Calculated properties

We ran LDA on Sr2AgSbO6 (space group No. 87) and found that its me* is 1.08 mₑ. We ran r2SCAN+D4 on In4AlP5 (space group No. 119) and found that its me* is 0.12 mₑ.